Simulation summary

ScGa3O6 in R3 by r2SCAN meta-GGA => donor level depth E<sub>C</sub> − E<sub>D</sub> (hydrogenic model) 23.22 meV, donor Bohr radius 19.6 angstrom, effective static dielectric constant seen by a point charge 15.7
tetragonal LaNiGa<sub>3</sub> intermetallic in I4mm, (112)-oriented surface by RPBE => E<sub>ad</sub> of C using RPBE 3.14 eV
tetragonal YbNi<sub>2</sub>B<sub>2</sub>C in I4/mmm by r2SCAN meta-GGA => formation energy -0.51 eV/atom
tetragonal RhIrGa<sub>2</sub> intermetallic in P4/mmm by DFT-LDA => calculated energy band gap 0.00 eV
orthorhombic potassium beryllium sulfide (K<sub>2</sub>Be<sub>3</sub>S<sub>4</sub>) in Ibam by r2SCAN meta-GGA => calculated energy band gap 3.96 eV
rhombohedral lithium osmium hydride (Li<sub>4</sub>OsH<sub>6</sub>) in R-3c by r2SCAN meta-GGA => total magnetic moment per atom 0.00 μ_B/atom
SiO2: α-quartz with 2 N and 1 O added, structure a26502 by our DFT code (PBEsol) => ΔE vs. initial structure -1.37 eV
monoclinic thallium aluminum chromium oxide (TlAlCr<sub>2</sub>O<sub>8</sub>) in C2/m by r2SCAN meta-GGA => formation energy -2.05 eV/atom
Heusler Pd<sub>2</sub>MnIn by r2SCAN meta-GGA => total magnetic moment per atom 1.11 μ_B/atom
Cs2KScF6:Cr³⁺ at 1 GPa by VASP and PySCF (embedded CASSCF) => E(²E_g) 2.445 eV, ⁴T_2 absorption–emission Stokes shift 0.320 eV, energy of the emitted photon 1.440 eV
orthorhombic strontium palladium hydride (SrPdH) in Cmcm by r2SCAN meta-GGA => volume per atom 18.2 Å³ per atom
SbOCl in P4/nmm, (001) surface by r2SCAN+rVV10 => electron affinity (semilocal DFT) 5.05 eV, ionization energy (IE) calculated with a semilocal XC functional 7.16 eV